Relaxed structures from a DFT study of the aqueous cleavage of the Si-N bond of SiF3-N(SiH3)2 (a cluster model of silicon nitride) by HF2⁻; 4 further explicit waters

They can include metastable forms and fragments. Learned potentials proposed many of the starting structures.

The reactants' complex (5 F, 15 H, 1 N, 4 O and 3 Si atoms, charge -1, singlet), relaxed in B3LYP-D4 in a continuum of water:
28
pbc="F F F"
F 2.409 1.741 -0.011
Si 1.645 0.671 0.881
F 2.654 0.414 2.107
F 1.682 -0.74 0.149
N 0.176 1.182 1.52
Si -0.765 2.541 0.899
Si -0.518 0.356 2.919
F 0.156 0.912 -1.374
F -0.243 2.643 -2.918
O 1.309 -0.965 -2.902
O 1.035 -3.5 -1.711
O -1.784 -0.805 -0.796
O -0.745 -3.004 0.429
H -1.934 2.096 0.111
H 0.099 3.449 0.12
H -1.275 3.253 2.099
H -0.001 -1.032 2.941
H -0.161 1.045 4.181
H -1.99 0.361 2.757
H -0.073 1.906 -2.247
H -2.464 -0.329 -0.296
H 0.894 -0.273 -2.333
H 0.439 -3.359 -0.943
H 1.116 -2.612 -2.125
H -1.088 -0.131 -0.996
H 0.821 -0.924 -3.738
H -0.259 -2.723 1.219
H -1.133 -2.172 0.058

The products' complex (5 F, 15 H, 1 N, 4 O and 3 Si atoms, charge -1, singlet), relaxed in B3LYP-D4 in a continuum of water:
28
pbc="F F F"
F -1.217 -2.207 -1.448
Si 0.017 -1.055 -1.4
F 1.124 -2.112 -2.098
F 1.168 0.18 -1.293
N 1.974 0.319 1.745
Si 2.422 -0.417 3.253
Si 2.725 1.694 0.99
F 0.43 -1.556 0.175
F -0.479 -0.476 -2.932
O -3.753 -0.243 -1.216
O -1.204 0.154 -0.657
O -0.844 0.933 1.843
O -3.04 -0.584 -3.831
H 3.676 -1.215 3.176
H 1.327 -1.322 3.681
H 2.619 0.652 4.261
H 1.716 2.59 0.378
H 3.43 2.435 2.068
H 3.718 1.317 -0.046
H -4.274 0.568 -1.116
H 1.573 -0.351 1.072
H -2.089 -0.613 -3.59
H -1.078 0.436 0.299
H -2.183 -0.011 -0.814
H -3.644 -0.367 -2.193
H -1.012 1.883 1.941
H 0.133 0.832 1.944
H -3.235 -1.462 -4.192

An intermediate (5 F, 15 H, 1 N, 4 O and 3 Si atoms, charge -1, singlet), relaxed in B3LYP-D4 in a continuum of water:
28
pbc="F F F"
F -1.727 -0.396 -0.294
Si -0.047 -0.501 -0.607
F 1.658 -0.482 -0.821
F -0.083 1.056 -1.136
N -0.247 -1.824 -1.703
Si -1.861 -2.407 -2.061
Si 1.165 -2.559 -2.435
F 0.202 -0.719 0.994
F -0.404 1.069 3.77
O -0.772 3.199 0.648
O 2.992 0.92 1.172
O -2.434 1.319 1.854
O 1.093 2.386 2.449
H -2.721 -1.36 -2.663
H -1.729 -3.498 -3.057
H -2.543 -2.971 -0.871
H 0.694 -3.687 -3.276
H 1.903 -1.625 -3.319
H 2.1 -3.117 -1.429
H 0.283 1.62 3.204
H -0.519 2.698 -0.146
H -1.462 2.627 1.064
H 3.67 1.484 0.77
H 2.6 0.424 0.425
H -2.279 0.633 1.177
H -1.803 1.111 2.573
H 1.778 1.845 1.973
H 0.494 2.755 1.745

An intermediate (5 F, 15 H, 1 N, 4 O and 3 Si atoms, charge -1, singlet), relaxed in B3LYP-D4 in a continuum of water:
28
pbc="F F F"
F -0.774 -1.817 -0.379
Si -0.485 -0.711 0.942
F -2.076 -0.995 1.482
F 0.1 -2.041 1.836
N -0.17 0.489 2.29
Si 1.358 1.266 2.388
Si -1.43 0.786 3.42
F 1.109 -0.453 0.294
F -1.075 0.541 -0.121
O 0.801 -2.486 -2.389
O -1.723 0.51 -2.674
O 0.61 -0.175 -3.467
O 2.019 1.048 -1.714
H 2.507 0.335 2.574
H 1.683 2.119 1.211
H 1.374 2.176 3.568
H -0.958 1.779 4.427
H -2.664 1.369 2.823
H -1.849 -0.413 4.199
H -2.401 -0.16 -2.855
H 0.372 -3.213 -2.868
H 0.231 -2.311 -1.599
H -0.357 0.095 -3.23
H -1.562 0.47 -1.697
H 1.201 0.377 -2.83
H 0.704 -1.144 -3.128
H 1.681 0.581 -0.914
H 1.775 1.979 -1.59

An intermediate (5 F, 15 H, 1 N, 4 O and 3 Si atoms, charge -1, singlet), relaxed in B3LYP-D4 in a continuum of water:
28
pbc="F F F"
F 0.281 0.496 1.841
Si 1.71 -0.18 1.202
F 3.062 -0.909 0.485
F 1.714 1.012 -0.017
N 0.562 -1.292 -0.003
Si -0.422 -2.532 0.863
Si 1.445 -1.946 -1.436
F 1.621 -1.438 2.334
F 2.666 0.76 2.208
O -1.425 0.226 -1.532
O 0.004 2.545 -1.536
O -2.289 0.989 0.993
O -1.836 3.611 0.258
H 0.442 -3.685 1.182
H -1.073 -1.957 2.05
H -1.463 -2.966 -0.101
H 2.328 -3.047 -1.01
H 0.401 -2.498 -2.334
H 2.158 -0.864 -2.135
H 0.661 2.093 -0.97
H -1.753 -0.109 -2.379
H -2.189 0.643 0.08
H -2.059 2.712 0.61
H -0.586 3.019 -0.904
H -0.956 1.078 -1.722
H -1.418 0.798 1.394
H -1.453 4.088 1.01
H -0.135 -0.646 -0.431

An intermediate (5 F, 15 H, 1 N, 4 O and 3 Si atoms, charge -1, singlet), relaxed in B3LYP-D4 in a continuum of water:
28
pbc="F F F"
F -1.226 -0.592 1.562
Si -1.654 -0.623 -0.098
F -3.105 -1.248 0.33
F -2.065 -0.82 -1.728
N -1.41 1.087 -0.266
Si -1.723 1.84 -1.816
Si -0.797 2.013 1.086
F 2.148 -0.508 -2.763
F 0.605 -2.208 -2.534
O 0.695 -1.084 3.491
O 2.897 0.19 -0.241
O -0.367 -1.735 -0.335
O 1.668 -1.847 1.048
H -0.808 1.366 -2.882
H -3.125 1.655 -2.263
H -1.501 3.298 -1.656
H -0.636 3.417 0.633
H -1.72 2.024 2.246
H 0.535 1.54 1.534
H 2.631 0.007 -1.171
H 1.077 -0.264 3.841
H -0.091 -0.798 2.987
H 2.434 1.008 -0.004
H 2.183 -1.092 0.655
H -0.032 -1.953 -1.293
H 1.44 -1.292 -2.676
H 0.485 -1.797 0.334
H 1.462 -1.584 1.98

An intermediate (5 F, 15 H, 1 N, 4 O and 3 Si atoms, charge -1, singlet), relaxed in B3LYP-D4 in a continuum of water:
28
pbc="F F F"
F 2.533 1.46 -0.605
Si 1.027 0.788 -0.237
F 0.63 2.023 0.855
F 1.292 -0.592 -1.194
N 0.137 1.61 -1.595
Si 0.037 0.812 -3.117
Si -0.596 3.138 -1.3
F 0.015 -2.341 3.742
F 1.776 -0.065 1.087
O 1.174 -2.578 1.666
O -0.828 -2.716 -0.222
O -0.607 -0.057 0.343
O -1.176 -0.007 2.936
H 1.359 0.519 -3.736
H -0.683 1.693 -4.079
H -0.726 -0.467 -3.086
H 0.363 4.197 -0.88
H -1.226 3.627 -2.558
H -1.682 3.102 -0.281
H -0.637 -3.004 -1.129
H 0.49 -2.777 0.982
H 1.474 -1.662 1.442
H -1.665 -3.146 0.016
H -0.791 -0.019 1.328
H -0.708 -1.004 0.071
H 0.53 -2.469 2.838
H -0.77 -0.808 3.333
H -0.745 0.74 3.378
